Calculated properties

GW (G₀W₀@PBEsol) run on β-TeO3 finished: calculated smallest valence-to-conduction band gap at the same k-point = 2.459 eV
PET-OMAD-S (machine-learned potential) run on W3Ti2NbN6 in P3m1 (remark: without LO-TO splitting) finished: highest optical phonon frequency at Γ = 595 1/cm